DFT results

- methylated amorphous SiO2 (a model of SiOCH), with 2.8 Si-CH3 and 1.4 OH per nm², carrying the product of O-H* + Mo(NMe2)4 → O-Mo(NMe2)3* + HNMe2, reaction Mo(NMe2)3* + H2 → MoH(NMe2)2* + HNMe2, 1.45 nm² cell: r2SCAN+rVV10 (remark: a structure isn't fully relaxed; one patch of a glass that a learned potential made; the reference surface isn't in its lowest form; the reference surface relaxed to a lower form; the slab may have a lower form) length of the new Mo-H bond in the product 1.69 Å
- TiN (100), bare, reaction Y(MeCp)3 → Y(MeCp)2* + MeCp* (Y(MeCp)3 = tris(methylcyclopentadienyl)yttrium) at a full inhibitor layer of aniline (bound by aniline → C6H6N* + ½ H2; 4.5 per nm²), surface cell area 1.78 nm², p = 10 Pa: transition-state theory on rev-vdW-DF2//r2SCAN+rVV10 (remark: not checked against measurements; a surface atom is drawn up, over an unknown barrier; from a constrained structure, not a true saddle; its electronic state is in doubt; with estimated vibrations) log10 of the rate constant of the reaction from the adsorbed state in s⁻¹ (250 °C) -40.3
- bare tungsten(110), reaction [C4H9S]* + WOCl4 → Cl* + [C4H9S]WOCl3 at a full inhibitor layer of butanethiol (bound by BuSH → C4H9S* + ½ H2; 6.1 per nm²), in-plane cell area 1.48 nm²: optB88-vdW//r2SCAN+rVV10 (remark: not checked against measurements; from a constrained structure, not a true saddle; the top may be a constrained point on the way into the layer) transition-state energy (relative to the separated reactants) 3.07 eV
- amorphous HfO2 at 6.7 OH per nm² with surface O-WF5* formed via O-H* + WF6 → O-WF5* + HF, H2 adsorbed, in-plane cell area 1.19 nm²: ωB97M-V//r2SCAN+rVV10 (remark: not checked against measurements; one patch of a glass that a learned potential made; the precursor's own reaction is doubtful) molecular adsorption energy (negative if bound) -0.16 eV